DFT results

HISS run on O interstitial near the amorphous Al2O3/amorphous In3GaZn2O8 interface, 2.7 Å into the amorphous In3GaZn2O8 from interface 1, bonded to 1 In + 1 O + 1 Zn at charge +1, bonded to 2 Ga + 1 In at charge -2 (remark: one site in one model; the glass itself may hold the carrier; the defect moves or rebonds away from this site; not converged with the cell's size; the same calculation in HSE06 missed its lab check) finished: 0/-2 trap level above the valence band edge of amorphous In3GaZn2O8 = 2.25 eV
LAK on r2SCAN geometries run on P63mc 4H-SiC with 2.78% V occupancy of the C sublattice (1.3×10²¹ cm⁻³), periodic array of neutral dopants, hexagonal site beside 4 Si, at the undoped r2SCAN lattice, site symmetry m, no SOC (remark: not checked against measurements; another form is close in energy, and other methods may prefer it) finished: theoretical second-lowest majority-spin impurity band in the forbidden gap, mean energy relative to the valence band edge = 0.83 eV, theoretical bottom of the second-lowest majority-spin impurity band in the gap above the valence band edge = 0.59 eV, theoretical top edge of the second-lowest spin-majority impurity band in the band gap relative to the valence band maximum = 1.10 eV, occupation of the second majority-spin in-gap impurity band counted up from the lowest = 100 %, V weight of the second-lowest majority-spin in-gap impurity band = 49 %, projection of the second-lowest majority-spin in-gap impurity band onto the atoms adjacent to V = 21 %
HSE06 (relaxed in HSE06) run on substitutional fluorine impurity (F_O) in an amorphous oxide of In and Ga in the atomic ratio 1:1 (remark: a learned potential made the glass; not checked against measurements; the sites that gave a value needn't be typical) finished: standard deviation over sites of the Fermi level, counted upwards from the conduction band minimum, at which the ion takes two electrons and parts into a neutral O vacancy and a distant ion (charge +1) = 0.22 eV
r2SCAN+rVV10//rev-vdW-DF2 run on SiH3N(CH3)2 adsorbed on Ni/Si-terminated NiSi(111) precovered with 6.9 Cl per nm², 1.16 nm² cell (remark: the same calculation in rev-vdW-DF2 missed its lab check on clean surfaces) finished: E_ads (negative if bound) = -0.82 eV
r2SCAN+rVV10 run on amorphous SiCN:H with a hydrogen content of 21 at.% (simulation cell Si46N32C26H28), reaction Si-H + H2 → Si-H + H2 of one molecule with one Si-H bond, one 1.49 Å bond chosen for a low-energy saddle point, first coordination shell 1 H + 1 N + 2 C around the attacked Si and 1 Si around the leaving H (remark: barely checked against measurements; the glass is a bond-switching model; other bonds change too; this glass's gap and easiest reactions may be those of defects; probably about 0.2 eV too low, to judge by coupled cluster on molecules) finished: reaction barrier measured from the free molecule and the empty glass = 2.16 eV, energy barrier relative to the most stable pre-reaction complex at the bond = 2.30 eV
HSE06 run on wurtzite aluminum nitride, Ni_Al, charge -1, spin 1, about Cs symmetry, nucleus: Al with 4 N at 1.85 to 1.92 Å, 3.06 Å from the atom with the most spin (remark: the isotropic part lacks core polarization) finished: ²⁷Al isotropic hyperfine coupling constant = -1.89 MHz, ²⁷Al dipolar hyperfine coupling b (A_∥ = a_iso + 2b) = 0.56 MHz
PBEsol ΔSCF on HSE06 geometries run on Si2N2O on Si(001), Si atom (bonded to 3 N at 1.67 to 1.74 Å and 1 O at 1.87 Å; 1.9 Å from the defect's centre; 2.1 Å into the amorphous Si2N2O from the interface) at an N vacancy (charge +1; 2.7 Å into the amorphous Si2N2O from the interface) in a stack (remark: atoms' shifts narrowly missed their lab check; one small model of the interface; atoms move off their sites; the frozen core made Si's shifts 12% too large in test molecules; includes this model's interface dipole) finished: binding-energy shift of the Si 2p photoemission line from its mean position in the defect-free Si interior = 3.40 eV, initial-state component of the Si 2p binding-energy shift, referenced to the average peak position inside the pristine silicon = 2.26 eV, final-state relaxation part of the Si 2p chemical shift vs. the average line inside defect-free silicon = 1.14 eV
rev-vdW-DF2 run on Ir in place of one Ru atom 4.4 Å below the Ru(10-11) surface finished: Ir height above the topmost atoms of the clean surface = -4.37 Å, shift of Ir from its lattice site = 0.01 Å, distance between Ir and the closest Ru atom = 2.65 Å, AIM atomic charge q_Ir = -0.36 e, maximum displacement of the host atoms = 0.02 Å